alpha-Al2O3 in R-3c, rhombohedral, interstitial Ta atom (Ta_{i}), charge 0, spin 1/2, about C1 symmetry, nucleus: O with 4 Al at 1.85 to 2.09 Å, 3.16 Å from the atom with the most spin; r²SCAN on HSE06 geometries; electric quadrupole interaction constant eQV_zz/h of O-17: 2.54 MHz; local spin population from Voronoi analysis: 0.030 electrons
zircon-type HfSiO4, defect pair of substitutional B on the Si site and substitutional B on the Si site (B_{Si}–B_{Si}), charge -1, spin 1/2, about C1 symmetry, nucleus: O with 1 B at 1.44 Å and 2 Hf at 2.13 to 2.21 Å, 2.48 Å from the atom with the most spin; r²SCAN on HSE06 geometries (remark: this charge is never the stable one); electric quadrupole interaction constant eQV_zz/h of O-17: -3.17 MHz; local spin population from Voronoi analysis: 0.079 electrons
InGaZnO4 in P2/m, monoclinic, substitutional Os on the Ga site (Os_{Ga}), Ga and Zn ordered in rows, charge 0, spin 3/2, about Cs symmetry, nucleus: O with 2 Ga at 1.87 to 2.14 Å and 2 Zn at 1.98 Å, 3.63 Å from the atom with the most spin; r²SCAN on HSE06 geometries; electric quadrupole interaction constant eQV_zz/h of O-17: -2.30 MHz; local spin population from Voronoi analysis: 0.018 electrons
wurtzite ZnO in P6_3mc, hexagonal, substitutional Pt on the Zn site (Pt_{Zn}), charge -1, spin 1/2, about Cs symmetry, nucleus: O with 4 Zn at 1.96 to 1.99 Å, 3.09 Å from the atom with the most spin; r²SCAN on HSE06 geometries; electric quadrupole interaction constant eQV_zz/h of O-17: 0.50 MHz; local spin population from Voronoi analysis: 0.050 electrons
m-HfO2, defect pair of substitutional Nb on the Hf site and substitutional Lu on the Hf site (Nb_{Hf}–Lu_{Hf}), charge +1, spin 1/2, about C1 symmetry, nucleus: O with 3 Hf at 2.06 to 2.16 Å, 2.65 Å from the atom with the most spin; HSE06 hybrid DFT (remark: the sign means little, as η is near 1); electric quadrupole interaction constant eQV_zz/h of O-17: 1.05 MHz; asymmetry parameter of the electric-field-gradient (EFG) tensor: 0.99
HfZrO4 in Pc, monoclinic, substitutional Ag on the Hf site (Ag_{Hf}), polar orthorhombic phase, Hf and Zr in alternate (001) planes, charge 0, spin 1/2, about C1 symmetry, nucleus: O with 2 Zr at 2.09 to 2.10 Å, 1 O at 2.20 Å, 1 Ag at 2.53 Å and 1 Hf at 2.69 Å, with the most spin; r²SCAN on HSE06 geometries; electric quadrupole interaction constant eQV_zz/h of O-17: -8.88 MHz; local spin population from Voronoi analysis: 0.523 electrons
C-type Y2O3, substitutional vanadium on the Y site, charge -1, spin 3/2, on the Y site with 6 O at a mean 2.28 Å, about S6 symmetry, nucleus: O with 3 Y at 2.22 to 2.28 Å and 1 V at 2.27 Å, 2.27 Å from the atom with the most spin, mean of 6 alike; r²SCAN on HSE06 geometries; electric quadrupole interaction constant eQV_zz/h of O-17: -1.87 MHz; local spin population from Voronoi analysis: 0.036 electrons
low quartz (SiO2), defect pair of an interstitial Li atom and substitutional Mg on the Si site (Li_{i}–Mg_{Si}), charge +1, spin 1, about C2 symmetry, nucleus: O with 2 Si at 1.59 to 1.64 Å, 2.52 Å from the atom with the most spin, mean of 2 alike; r²SCAN on HSE06 geometries (remark: the ground state is unsure); electric quadrupole interaction constant eQV_zz/h of O-17: -4.75 MHz; local spin population from Voronoi analysis: 0.065 electrons
monoclinic ZrO2 in P2_1/c, monoclinic, defect pair of substitutional Nb on the Zr site and substitutional Ge on the Zr site (Nb_{Zr}–Ge_{Zr}), charge -2, spin 1/2, about C1 symmetry, nucleus: O with 1 Ge at 1.98 Å, 1 Nb at 2.00 Å and 1 Zr at 2.05 Å, 2.0 Å from the atom with the most spin; r²SCAN on HSE06 geometries; electric quadrupole interaction constant eQV_zz/h of O-17: 1.31 MHz; local spin population from Voronoi analysis: 0.004 electrons
B1 MgO, substitutional Ni on the Mg site (Ni_{Mg}), charge -1, spin 1/2, about D2h symmetry, nucleus: O with 5 Mg at 2.05 to 2.09 Å and 1 Ni at 2.15 Å, 2.15 Å from the atom with the most spin, mean of 2 alike; r²SCAN on HSE06 geometries; electric quadrupole interaction constant eQV_zz/h of O-17: -1.05 MHz; local spin population from Voronoi analysis: 0.024 electrons
β-Ga2O3 in C2/m, monoclinic, defect pair of substitutional Fe on the Ga site and substitutional C on the O site (Fe_{Ga}–C_{O}), charge +3, spin 2, on the Ga site with 6 O at a mean 2.00 Å and the O site with 3 Ga at a mean 1.87 Å, about Cs symmetry, nucleus: O with 3 Ga at 1.87 to 2.09 Å and 1 Fe at 2.15 Å, 2.15 Å from the atom with the most spin; r²SCAN on HSE06 geometries; electric quadrupole interaction constant eQV_zz/h of O-17: 3.23 MHz; local spin population from Voronoi analysis: 0.067 electrons
anatase (TiO2), substitutional Ni on the Ti site (Ni_{Ti}), charge -1, spin 1/2, about D2d symmetry, nucleus: O with 1 Ni at 1.85 Å and 2 Ti at 1.95 Å, 1.85 Å from the atom with the most spin, mean of 2 alike; r²SCAN on HSE06 geometries; electric quadrupole interaction constant eQV_zz/h of O-17: -4.96 MHz; local spin population from Voronoi analysis: -0.048 electrons
zircon-type ZrSiO4, Zr-site vacancy (V_{Zr}), charge -1, spin 1/2, about C1 symmetry, nucleus: O with 1 Si at 1.70 Å and 1 Zr at 2.38 Å, with the most spin; r²SCAN on HSE06 geometries (remark: this charge is never the stable one; the state is in doubt); electric quadrupole interaction constant eQV_zz/h of O-17: -13.3 MHz; local spin population from Voronoi analysis: 0.803 electrons